{"compound": "LaCu3Si", "space_group": "P4mm", "method": "MACE-MPA-0 (machine-learned potential)", "Hill-averaged shear modulus GH [GPa]": 41.12, "Hill Young's modulus EH [GPa]": 106.8, "c11 [GPa]": 148.7, "c12 [GPa]": 36.68, "c13 [GPa]": 72.97, "c33 [GPa]": 135.7}